{"compound": "Rb3CrCl6", "space_group": "R-3c", "method": "r2SCAN+U+rVV10", "on-site magnetic moment m_Cr [Bohr magnetons]": 2.76}